Computed values

Formula, Space group, Case, Theory, Remark, Result
PtAu, "P4/nmm, #129", "neutral interstitial N atom (N_i), 36-atom cell", r²SCAN, -, largest shift of a host atom 0.274 Å
Ba4BiP, "P4/mmm, #123", "neutral Ba monovacancy (V_Ba), 24-atom cell", r2SCAN+rVV10, -, density of states within about 0.4 eV of the Fermi level 0.570 states/eV per atom
PdNi2InSb, P3m1, "(11-20) surface, 4.2 Å film", PBEsol+DMFT, -, largest lasting moment of a d shell in the paramagnet 0.146 μB; largest instantaneous moment of a d shell 0.988 μB; mass enhancement of the quasiparticles 1.433
ordered Cs0.5Rb0.5MgBi, "P4mm, #99", "neutral Bi monovacancy (V_Bi) (site 1 of 2), 24-atom cell", r²SCAN, -, theoretical gap between filled and empty levels 0.000 eV
YAg2Al, "Fm-3m, #225", "(110) surface plane, 11.9 Å film", r2SCAN+rVV10, doubtful: it includes the strain energy of another functional's geometry, surface energy 1.38 J/m²
ordered Sn0.5Si1.5GeC, "Fmm2, #42", -, GFN1-xTB (tight binding), doubtful: it relaxed to a cell whose proportions differ from the given one's by over 8%, density of states within about 0.4 eV of the Fermi level 0.166 states/eV per atom
Ti3Pt, Pm-3n, "Pd substituting for Pt, 1 in 8", r²SCAN, -, density of states within about 0.4 eV of the Fermi level 1.176 states/eV per atom
ε-Fe5Al8, -, -, MS-B86bl, doubtful: it includes the strain energy of another functional's geometry, formation energy -0.25 eV per atom
Mn3Fe3Co2Ni2, "P4mm, #99", "substitutional Cu impurity at the Ni site (Cu_Ni) (site 1 of 2), 25% Cu", r²SCAN, -, density of states within about 0.4 eV of the Fermi level 0.852 states/eV per atom; spin polarisation near the Fermi level -16.88 %; net spin moment of the cell 43.69 μB; largest spin moment on one atom 3.301 μB
TaMnCo2, Fm-3m, "(110) surface, 4.2 Å film", r2SCAN+rVV10, -, magnetic moment 1.24 μB per atom
Cu2GeSe3 (copper germanium selenide), "P31m, #157", "substitutional Si impurity at the Ge site (Si_Ge), 1 in 6", HISS, -, density of states within about 0.4 eV of the Fermi level 0.092 states/eV per atom
FePd5, "Cmmm, #65", "(010) surface plane, 22.9 Å film", r²SCAN, -, magnetic moment 0.87 μB per atom
Ta3CN2, "P-6m2, #187", "substitutional O impurity at the N site (O_N) (site 1 of 2), 1 in 16", PBEsol, -, density of states within about 0.4 eV of the Fermi level 0.336 states/eV per atom
Ag3Al, "C2/m, #12", "substitutional Cd impurity at the Al site (Cd_Al), 1 in 8", r²SCAN, -, lattice constant a 5.766 Å; lattice constant b 5.759 Å; lattice constant c 8.594 Å; mean distance from the doped site to its 12 nearest neighbours 2.919 Å; change in volume per atom 1.047 %
Hf2Pd2Au, Cmcm, -, r²SCAN, -, density of states within about 0.2 eV of the Fermi level 0.506 states/eV per atom
ScTi2Ga4, "I4/mmm, #139", -, r²SCAN, -, formation energy -0.58 eV per atom